formula	space group	theory	average volume per atom [Å³ per atom]
LuSc2AlO6	R3	r²SCAN	11.3